We ran r²SCAN+rVV10 on a shorted capacitor of polar (Pca21) Hf0.5Zr0.5O2 (001) between VO2-ended SrVO3(001) electrodes (8 cation planes thick, ordered alloy, cubic perovskite SrVO3 strained to fit the film, abrupt single-domain model, polarization counted from cubic fluorite, planes counted from the interface that the polarization points away from) (remark: not checked against measurements; the electrode is strained by up to 6.8%; an electrode reconstructed) and found that its density of states at the Fermi level in cation plane 1 is 0.042 per eV per cation, its density of states at the Fermi level in cation plane 2 is 0.0021 per eV per cation, its density of states at the Fermi level in cation plane 3 is 0.00011 per eV per cation, its density of states at the Fermi level in cation plane 4 is 1.1e-05 per eV per cation, its density of states at the Fermi level in cation plane 5 is 2.2e-05 per eV per cation and its density of states at the Fermi level in cation plane 6 is 0.00026 per eV per cation.

When an isolated TiO2(100) slab of 8 cation layers cleaved from bulk anatase (I41/amd) (2×1 cell, with 7 HF taken up on each face per 72 Å² cell) is calculated with one-shot HSE06 on r²SCAN+rVV10 orbitals and geometries (remark: not checked against measurements), the surface energy (mean of both faces, relative to the crystal and free HF at 0 K) is -0.9 J/m2 and the energy change from the bare film (per HF taken up, negative if favorable) is -1.003 eV.

We ran TASK on an O vacancy with added 2 F near the interface of amorphous HfO2 on amorphous In2O3 (0.6 Å into the amorphous In2O3 from interface 1) (remark: one site in one model; a metastable level in HSE06; the glass itself may hold the carrier; the same calculation in HSE06 missed its lab check) and found that its transition level above valence band of amorphous In2O3 (+2/+1) is 0.04 eV and its transition level above valence band of amorphous In2O3 (+1/0) is 0.15 eV.

We ran HSE06-D3(BJ)//r²SCAN+rVV10 on the reaction Ga(hfac)* + 2 F* → Ga vacancy + GaF2(hfac)(g) at a top Ga atom (originally bonded to 3 F and 2 O) on fluorinated β-Ga2O3 (010) surface with an F coverage of 11.6 nm⁻² (1.37 nm² cell) (remark: not checked against measurements; a state may be metastable; the surface is metastable, as it has a lower form) and found that its desorption energy of the etch product is 4.12 eV.

When an O atom (bonded to 1 In and 2 Ga; 2.91 Å from the defect) at an O vacancy (charge +2; the missing O was bonded to 2 In and 2 Zn; nearest metals Zn at 2.3 Å, In at 2.5 Å, Zn at 2.6 Å, In at 3.1 Å and In at 3.3 Å) in amorphous mixed oxide of indium, gallium and zinc in the atomic proportions 4:2:3 is calculated with r²SCAN (remark: not checked against measurements; a learned potential made the glass; without the cell's charged background, about 0.2 eV higher per unit of positive charge; with the core hole its sign may differ), the initial-state O 1s binding-energy shift (relative to its element's mean in the defect-free film) is 0.51 eV and the initial-state O 1s binding-energy shift (relative to the same atom without the defect) is 0.13 eV.

When N on the O site adjacent to N on the O site in wurtzite zinc monoxide (charge +1, spin 1/2, about C1 symmetry, nucleus: Zn with 2 O at 1.98 to 2.00 Å, 1 N at 2.10 Å and 1 Zn at 2.57 Å, 2.81 Å from the atom with the most spin) is calculated with HSE06 (remark: this charge is never the stable one; the isotropic part lacks core polarization), the isotropic ⁶⁷Zn hyperfine coupling a is 10.9 MHz and the axial ⁶⁷Zn hyperfine coupling b (A∥ = a + 2b) is 4.70 MHz.

We ran PBE0-D3(BJ)/SMD//B3LYP-D4 on the aqueous-phase H2O2 oxidation of the Si(SiH3)2(OH)-SiH3 cluster model of Si at its Si-Si bond (no further explicit waters, etchant at 1 mol/L, one-step oxidation) (remark: this method missed its lab check; the change with temperature is unreliable; a closed shell was kept, though an open one is lower) and found that its log10 of the Eyring rate per bond in s⁻¹ (80 °C, 1 mol/L of etchant) is -7.1.

We ran PBEsol ΔSCF on r²SCAN+rVV10 geometries on a surface Y atom (bonded to 3 O and 4 F; 1.2 Å below the surface's top heavy atom; one of 5 alike) of fluorinated bixbyite Y2O3(111) slab with 9.3 F atoms per nm² of surface (remark: its lab check passed, but had no case like this; one of several forms of this termination; less sure for a transition metal in a compound) and found that its core-level Y 3d5/2 binding-energy shift (relative to the substrate's own line) is 1.44 eV.

We ran rev-vdW-DF2//r²SCAN+rVV10 on AlMe2Cl adsorbed on bare amorphous Al2O3 (coverage 0.90 per nm², intact) (remark: not checked against measurements; one small patch, and a learned potential made the glass; at best metastable, as a reacted form is lower in r2SCAN+rVV10) and found that its adsorption energy (against half a free [AlMe2Cl]2 molecule) is -1.93 eV.

When the elementary step AlClI3* → AlI3* + Cl* at the Al/Ni-terminated (110) surface of NiAl is calculated with harmonic transition-state theory on r²SCAN+rVV10//rev-vdW-DF2 (remark: the same calculation in rev-vdW-DF2 missed its lab check on barriers; no saddle was found on the path), the log10 of the backward rate constant in s⁻¹ (300 °C, per site at unit coverages) is 12.5.

We ran RPBE at r²SCAN's lattice on Si on Hf's site next to Sr on Hf's site in monoclinic HfO2 (P21/c) (charge -2, C1 symmetry) and found that its mean distance from Si to 3 O neighbours (for the defect's Si) is 1.658 Å.

We ran HSE06 on r²SCAN geometries on interstitial N at the 90° Shockley partial in Si (Fd-3m) (Burgers vector 1/6⟨112⟩, line along ⟨110⟩, glide plane (111), core structure: glide set, with the single-period reconstruction, one defect per 15.4 Å of line) (remark: the same calculation in r2SCAN missed its lab check) and found that its binding energy to the dislocation (positive if they attract, charge 0) is 2.28 eV, its binding energy to the dislocation (positive if they attract, charge +1) is 1.90 eV and its binding energy to the dislocation (positive if they attract, charge -1) is 2.47 eV.